Computed values

With LAK on r2SCAN geometries, we obtain for an H atom (neighbours Ga at 1.60 Å (which has 3 O), Ga at 1.97 Å (4 O); nearest O at 2.30 and 2.52 Å) at an O vacancy holding one H (charge 0; as H on metal; the missing O was bonded to 3 Ga; nearest metals Ga at 1.8 Å, Ga at 1.9 Å, Ga at 2.3 Å, Zn at 3.1 Å and Zn at 3.2 Å) in gallium zinc oxide (amorphous, 1 Ga per 1 Zn) (remark: not checked against measurements; a learned potential made the glass; this form is never the stable one in HSE06) an isotropic ¹H hyperfine coupling of 5.7 MHz, a principal ¹H hyperfine value (smallest in size) of 3.7 MHz, a principal ¹H hyperfine value (middle in size) of 4.7 MHz and a principal ¹H hyperfine value (largest in size) of 8.8 MHz.
With r2SCAN meta-GGA, we obtain for an H atom (neighbours Ga at 1.92 Å (which has 4 O); nearest O at 2.11 and 2.18 Å) with the most spin in its sphere at interstitial H (charge 0; as H on metal; nearest metals Ga at 1.9 Å, Ga at 2.5 Å, In at 2.7 Å, Ga at 2.7 Å and In at 2.7 Å) in amorphous In-Ga oxide (In:Ga = 1:1) (remark: a learned potential made the glass; this form is never the stable one in HSE06) an isotropic ¹H hyperfine coupling of 1139 MHz, a principal ¹H hyperfine value (smallest in size) of 1134 MHz, a principal ¹H hyperfine value (middle in size) of 1139 MHz and a principal ¹H hyperfine value (largest in size) of 1145 MHz.